DFT results

r²SCAN+rVV10 predicts that BaPdAuBi2 (P21/m) has a volume of 27 A^3/atom.

r2SCAN gives Hf2Nb4C3As3 (C2/c) a volume of 15 A^3/atom.

r²SCAN+U gives Rb4AgCu3F12 (I4/mmm) a volume of 15 A^3/atom.

r²SCAN+rVV10 predicts that CsNbOCl$_4$ (C2, monoclinic) has a volume of 26 A^3/atom.

r2SCAN gives Sc6Ru7Al16 (Fm-3m) a volume of 16 A^3/atom.

r²SCAN+rVV10 gives Rb12O5F2 (C2/m) a volume of 26 A^3/atom.

r²SCAN+U predicts that Ca$_2$LaTi$_2$O$_7$ (I4/mmm, tetragonal) has a volume of 12 A^3/atom.

r2SCAN predicts that NaPdGaO$_4$ (Imma, orthorhombic) has a volume of 12 A^3/atom.

r2SCAN predicts that VNi$_5$Pt$_6$ (Cmmm, orthorhombic) has a volume of 13 A^3/atom.

r²SCAN+rVV10 gives Rb$_3$HTe (Pm$\bar{3}$m, cubic) a volume of 34 A^3/atom.

r²SCAN+U gives Cs$_2$Mn$_3$PuF$_{12}$ (C2/m, monoclinic) a volume of 18 A^3/atom.

r²SCAN+rVV10 gives CsTl$_2$PBr$_6$ (R3m, rhombohedral) a volume of 37 A^3/atom.

r²SCAN+rVV10 predicts that SbAtBr$_2$ (C2/m, monoclinic) has a volume of 37 A^3/atom.

r²SCAN+U gives ZnFeSnO$_4$ (P4$_1$22, tetragonal) a volume of 12 A^3/atom.

r2SCAN gives NiPd$_3$Sn$_6$ (P2$_1$/c, monoclinic) a volume of 21 A^3/atom.

r²SCAN+U predicts that SrLaMnO$_4$ (Cmcm, orthorhombic) has a volume of 14 A^3/atom.